Simulation summary

* CdZnIn₄O₈ (R3m), -0.8% biaxial strain parallel to (0001): DFT-HSE06 out-of-plane strain normal to (0001) 0.756 %
* ZnRh₂In (Fm-3m): PBEsol+D3(BJ)-ATM V/N 14.4 Å³/atom
* HfPt₂Ga (P6₃/mmc): r²SCAN+SOC calculated Eg 0.00 eV
* ordered BaSe₀.₅Te₀.₅ (R-3m): DFT-r2SCAN calculated Eg 2.04 eV
* TaRhP (P-62m): DFT-PBEsol elastic stiffness constant C33 365.0 GPa, elastic stiffness constant C44 131.2 GPa, polycrystalline Poisson's ratio ν (Hill average) 0.305, longitudinal sound velocity vl (polycrystalline) 5.740 km s⁻¹, transverse acoustic velocity vT in polycrystalline form 3.042 km s⁻¹, Debye temperature derived from elastic moduli 420.0 K
* BaPdAs (P-6m2): PET-OMat-S (machine-learned potential) (remark: without LO-TO splitting) maximum zone-center phonon frequency (no LO-TO splitting) 189 1/cm
* ZnYGaSe₂STe (P1): DFT-PBEsol directionally averaged hole effective mass (harmonic mean) 0.424 m_0, modulus of rigidity (Hill average) 19.68 GPa, E_VRH 50.40 GPa, polycrystalline Poisson's ratio ν (Hill average) 0.281, longitudinal sound velocity vl (polycrystalline) 3.614 km s⁻¹
* As₄O₅ (P2₁/m): rVV10 density 4.022 g/cm3, ⟨dNN⟩ 1.852 angstrom, a 6.158 angstrom, length of lattice vector b 7.246 angstrom, lattice parameter c 7.098 angstrom, angle β between the conventional lattice vectors a and c 98.11 deg